Simulation summary

trigonal CaEuH2Se (space group P3m1) by r2SCAN+rVV10 -> calculated density 4.70 g/cm^3, energy relative to the most stable decomposition products 62 meV/atom, E_coh 3.70 eV atom⁻¹, density of states at the Fermi level 0.31 per eV per atom
orthorhombic NpMnB4 (space group Cmmm) by r2SCAN -> calculated density 9.50 g/cm^3, energy relative to the most stable decomposition products -11 meV/atom, E_coh 5.97 eV atom⁻¹, density of states at the Fermi level 0.32 per eV per atom
zircon-type lutetium orthovanadate (space group I4_1/amd) by r2SCAN -> calculated density 6.29 g/cm^3, energy relative to the most stable decomposition products -202 meV/atom, E_coh 6.64 eV atom⁻¹; vs lab value: density 6.266 g/cm³ (zircon-type, single crystal, 296 K, X-ray density, single-crystal X-ray diffraction)
PBr2Cl (space group Pnma) by r2SCAN+D4 -> calculated density 2.98 g/cm^3, energy relative to the most stable decomposition products 3 meV/atom
monoclinic K2LiVO4 (space group C2/m) by PBE -> calculated density 2.62 g/cm^3, energy relative to the most stable decomposition products -25 meV/atom, E_coh 4.92 eV atom⁻¹
monoclinic CoV2S4 (space group C2/m), non-spin-polarized by r2SCAN -> calculated density 4.78 g/cm^3, E_coh 4.63 eV atom⁻¹, density of states at the Fermi level 0.554 per eV per atom
trigonal Sr4Ag2C6Se5 (space group P321) by r2SCAN -> calculated density 4.79 g/cm^3, energy relative to the most stable decomposition products 49 meV/atom, E_coh 5.28 eV atom⁻¹
monoclinic NaBi3O6 (space group C2/m) by rev-vdW-DF2 -> calculated density 6.75 g/cm^3, energy relative to the most stable decomposition products 167 meV/atom